Simulation summary

orthorhombic scandium nickel silicide (Sc<sub>4</sub>Ni<sub>3</sub>Si) [Amm2] / DFT (r2SCAN) / magnetic moment per atom 0.00 μ_B/atom
monoclinic Mg<sub>2</sub>Ge<sub>2</sub>SbP<sub>3</sub> [C2] / DFT (r2SCAN) / magnetic moment per atom 0.00 μ_B/atom
tetragonal cerium titanium germanide (CeTiGe) [I4/mmm] / DFT (r2SCAN) / magnetic moment per atom 1.01 μ_B/atom
trigonal Bi<sub>3</sub>SeS<sub>2</sub> [P-3m1] / r²SCAN+D4 / magnetic moment per atom 0.00 μ_B/atom